DFT results

## a-HfO2 (6.7 OH/nm²), reaction O-[C2H6ClSi]* + Hf(NMe2)4 → O-Hf(NMe2)3* + [C2H6ClSi]NMe2 (Hf(NMe2)4 = tetrakis(dimethylamido)hafnium) at a full inhibitor layer of dichlorodimethylsilane (bound by SiMe2Cl2 + H* → SiC2H6Cl* + HCl; 3.3 per nm²), 1.19 nm² supercell, gas pressure 10 Pa
transition-state theory on ωB97M-V//r²SCAN+rVV10 results
remark: not checked against measurements; a higher saddle may lie on the way; an unconfirmed saddle; one patch of a glass that a learned potential made; other bonds change too; the separated products may be too high; with estimated vibrations
log10(r_net / s⁻¹) per site at 150 °C, competing reactions neglected: -15.0
log10(r_net / s⁻¹) per site at 250 °C, competing reactions neglected: -13.1
log10(r_net / s⁻¹) per site at 350 °C, competing reactions neglected: -11.7

## clean W(110) surface, reaction [C3H2N2]H* + MoCl5 → [C3H2N2]MoCl4* + HCl at a full inhibitor layer of imidazole (bound by imidazole → C3H3N2* + ½ H2; 6.1 per nm²), 1.48 nm² supercell, gas pressure 10 Pa
transition-state theory on rev-vdW-DF2//r²SCAN+rVV10 results
remark: not checked against measurements; each molecule is taken to wait as the bound ion; from a constrained structure, not a true saddle; the adsorbed precursor is ionized, so this holds only at about one per cell; with estimated vibrations
Arrhenius activation energy Ea with the adsorbed state as initial state, T = 400 °C: 2.30 eV
common logarithm of the forward reaction rate coefficient (per second, from the adsorbed state) at 400 °C: -5.8

## clean Ru(0001) surface, reaction [C6H5S]* + HfCp(NMe2)3 → NMe2* + [C6H5S]Hf(C5H5)(NMe2)2* (HfCp(NMe2)3 = (cyclopentadienyl)tris(dimethylamido)hafnium) at a full inhibitor layer of benzenethiol (bound by PhSH → C6H5S* + ½ H2; 1.9 per nm²), 1.57 nm² supercell, gas pressure 10 Pa
transition-state theory on rev-vdW-DF2//r²SCAN+rVV10 results
remark: not checked against measurements; an unconfirmed saddle; the product can fall back, so it assumes a further step that takes 1 s; with estimated vibrations
log10(r_net / s⁻¹) per site at 150 °C, competing reactions neglected: -23.6
log10(r_net / s⁻¹) per site at 250 °C, competing reactions neglected: -22.1
log10(r_net / s⁻¹) per site at 350 °C, competing reactions neglected: -21.8

## amorphous SiO2 with 4.1 OH per nm², reaction O-H* + Ru(EtCp)2 → O-Ru(EtCp)* + EtCpH (Ru(EtCp)2 = bis(ethylcyclopentadienyl)ruthenium) at a full inhibitor layer of phenylphosphonic acid (bound by PhPO3H2 + OH* → PC6H6O3* + H2O; 3.4 per nm²), less one molecule per cell,, 1.45 nm² cell, gas at 10 Pa
transition-state theory on optB88-vdW//r²SCAN+rVV10 results
remark: not checked against measurements; from a constrained structure, not a true saddle; one patch of a glass that a learned potential made; the separated products may be too high; the slab has a lower form; with estimated vibrations
log10(r_net / s⁻¹) per site at 150 °C, competing reactions neglected: -18.9
log10(r_net / s⁻¹) per site at 250 °C, competing reactions neglected: -15.5
log10(r_net / s⁻¹) per site at 350 °C, competing reactions neglected: -13.5